First-principles data

* tetragonal VIrAl2 (P4/mmm): PBEsol+DMFT largest lasting moment of a d shell in the paramagnet 0.713 μB, largest instantaneous moment of a d shell 1.971 μB, mass enhancement of the quasiparticles 1.533
* tetragonal CaPdSn (P4/nmm), on the lattice of CaNiSn: PBEsol+DMFT largest lasting moment of a d shell in the paramagnet 0.010 μB, largest instantaneous moment of a d shell 0.641 μB, mass enhancement of the quasiparticles 1.007
* FeCoNi2 (P4/mmm), +2% biaxial strain in the (001) plane: PBEsol+DMFT largest lasting moment of a d shell in the paramagnet 2.431 μB, largest instantaneous moment of a d shell 2.693 μB
* cubic MoSi (P213): PBEsol+DMFT largest lasting moment of a d shell in the paramagnet 0.151 μB, largest instantaneous moment of a d shell 1.744 μB, mass enhancement of the quasiparticles 1.118
* tetragonal Ta2Co (I4/mcm), +1% biaxial strain in the (110) plane: PBEsol+DMFT largest lasting moment of a d shell in the paramagnet 0.078 μB, largest instantaneous moment of a d shell 1.436 μB, mass enhancement of the quasiparticles 1.077
* trigonal TiSnSSe3 (P3m1), at 1.5 GPa: PBEsol+DMFT largest lasting moment of a d shell in the paramagnet 0.054 μB, largest instantaneous moment of a d shell 1.437 μB
* Ta2NiAl3 (P63/mmc), at 10 GPa: PBEsol+DMFT largest lasting moment of a d shell in the paramagnet 0.027 μB, largest instantaneous moment of a d shell 0.985 μB, mass enhancement of the quasiparticles 1.058
* tetragonal SrRh2B2N (I4/mmm): PBEsol+DMFT largest lasting moment of a d shell in the paramagnet 0.032 μB, largest instantaneous moment of a d shell 1.177 μB, mass enhancement of the quasiparticles 1.086
* L21 TiPd2In: PBEsol+DMFT largest lasting moment of a d shell in the paramagnet 0.293 μB, largest instantaneous moment of a d shell 1.619 μB, mass enhancement of the quasiparticles 1.225
* NiAs-type CrTe (P63/mmc): PBEsol+DMFT largest lasting moment of a d shell in the paramagnet 4.078 μB, largest instantaneous moment of a d shell 4.202 μB
* orthorhombic MnPt2 (Immm): PBEsol+DMFT (remark: not the ground state) largest lasting moment of a d shell in the paramagnet 3.809 μB, largest instantaneous moment of a d shell 3.937 μB
* orthorhombic MoCo2 (Cmcm): PBEsol+DMFT largest lasting moment of a d shell in the paramagnet 0.264 μB, largest instantaneous moment of a d shell 1.760 μB, mass enhancement of the quasiparticles 1.492
* tetragonal LiCo2P2 (I4/mmm), on the lattice of MgCo2P2: PBEsol+DMFT largest lasting moment of a d shell in the paramagnet 0.156 μB, largest instantaneous moment of a d shell 1.369 μB, mass enhancement of the quasiparticles 1.309
* orthorhombic Y2Mn3NiGe4 (C222): PBEsol+DMFT largest lasting moment of a d shell in the paramagnet 2.383 μB, largest instantaneous moment of a d shell 2.867 μB
* rhombohedral Mg4Rh3Ni (R-3m): PBEsol+DMFT largest lasting moment of a d shell in the paramagnet 0.137 μB, largest instantaneous moment of a d shell 0.972 μB, mass enhancement of the quasiparticles 1.262
* orthorhombic VZr2CN2 (Imm2): PBEsol+DMFT largest lasting moment of a d shell in the paramagnet 0.824 μB, largest instantaneous moment of a d shell 1.926 μB, mass enhancement of the quasiparticles 1.879
* TaTiMoS6 (P3m1): PBEsol+DMFT largest lasting moment of a d shell in the paramagnet 0.041 μB, largest instantaneous moment of a d shell 1.744 μB, mass enhancement of the quasiparticles 1.010
* orthorhombic MoAsP (Pmn21): PBEsol+DMFT largest lasting moment of a d shell in the paramagnet 0.000 μB, largest instantaneous moment of a d shell 1.734 μB
* tetragonal MnGaSn (I4mm), on the lattice of MnAlSn: PBEsol+DMFT largest lasting moment of a d shell in the paramagnet 0.992 μB, largest instantaneous moment of a d shell 2.182 μB, mass enhancement of the quasiparticles 2.071
* tetragonal Ir2Co4AlGa5 (I4/mmm): PBEsol+DMFT largest lasting moment of a d shell in the paramagnet 0.261 μB, largest instantaneous moment of a d shell 1.363 μB, mass enhancement of the quasiparticles 1.517
* tetragonal Ti6Mn4FeRu (I4/mmm): PBEsol+DMFT largest lasting moment of a d shell in the paramagnet 0.464 μB, largest instantaneous moment of a d shell 1.956 μB, mass enhancement of the quasiparticles 1.407
* tetragonal Co2VSi3 (P-4m2): PBEsol+DMFT largest lasting moment of a d shell in the paramagnet 0.245 μB, largest instantaneous moment of a d shell 1.848 μB, mass enhancement of the quasiparticles 1.226
* SrCu2O3 (Pmmn): PBEsol+DMFT largest lasting moment of a d shell in the paramagnet 0.789 μB, largest instantaneous moment of a d shell 0.918 μB
* tetragonal TiVRu2Si4 (P4/mmm): PBEsol+DMFT largest lasting moment of a d shell in the paramagnet 0.186 μB, largest instantaneous moment of a d shell 1.853 μB, mass enhancement of the quasiparticles 1.149